First-principles data

We ran r2SCAN meta-GGA on Ta self-diffusion along the Σ3 (111)[1-10] symmetric tilt grain boundary in bcc Ta (remark: this method missed its lab check; may depend on the cell's width) and found that its formation energy of the Ta self-interstitial is 1.14 eV.